rev-vdW-DF2 gives the band of the Si-N stretch of NH2 bonded to Si (mixed with the motion of the slab's own bonds; 4 modes per cell) at the reacting site before the step N-H* + MoF6 → N-MoF5* + HF on β-Si3N4(0001) with 6.0 NH2 and 6.0 NH per nm² (1.5 nm² cell) (remark: such values missed their lab check in r2SCAN+rVV10) an intensity-weighted average harmonic wavenumber of 808 cm⁻¹.
r2SCAN+rVV10 gives a free-standing (001) film of 6 cation layers cut from monoclinic (P21/c) HfO2 (with 1 × (O replaced by 2 F) on each face per 26 Å² cell) (remark: not checked against measurements) a mean metal–ligand bond distance ⟨d⟩ in metal layer 1 numbered from the surface and averaged over the two faces of 2.078 Å, a mean metal–ligand bond distance ⟨d⟩ in metal layer 2 numbered from the surface and averaged over the two faces of 2.126 Å and a mean metal–ligand bond distance ⟨d⟩ in metal layer 3 numbered from the surface and averaged over the two faces of 2.125 Å.
CCSD(T)//ωB97X-D3(BJ) predicts that gaseous SnH2Et2 (name: diethyldihydridotin) (remark: not checked against measurements; the ion is at best metastable) has an adiabatic electron affinity (EA_a) of -0.65 eV and an E(neutral) − E(anion) at the anion's equilibrium geometry of 0.83 eV.
LC-ωPBE-D3(BJ)/SMD//B3LYP-D4 gives the aqueous cleavage of the As-O bond of As(OH)2-OAs(OH)2 (a cluster model of the native oxide of a III-V compound of As) by H3PO4 (reactants plus 3 explicit H2O, etchant conc. 1 M, direct non-adduct route) (remark: this method missed its lab check; the change with temperature is unreliable) a per-bond log10 TST rate (rate in s⁻¹) for 1 M etchant at T = 80 °C of 1.8 and a per-bond log10 TST rate (rate in s⁻¹) for 1 M etchant at T = 160 °C of 2.3.